Simulation summary

compound & space group & system & functional & effective mass of electrons [m_0] \\
\hline
Ga$_{4}$O$_{8}$Ti & C2/m & at a pressure of 6 GPa & GGA-PBEsol & 1.01 \\